Computed values

formula, space group, theory, density ρ [g/cm^3], cohesive energy [eV atom⁻¹], DOS at EF [per eV per atom]
BaAl2As2, P63/mmc, r2SCAN+rVV10, 4.33, 3.95, 0.018